First-principles data

- Rb2NaIrBr6 (P-3m1), (10-10) surface, 6.4 Å film: DFT (r2SCAN) electron affinity 2.96 eV
- monoclinic Ga2S2Te (Cc): DFT (r2SCAN) theoretical band gap 2.17 eV